{"compound": "K2ClF", "space_group": "P4/mmm, #123", "method": "DFT-PBEsol", "B0 [GPa]": 23}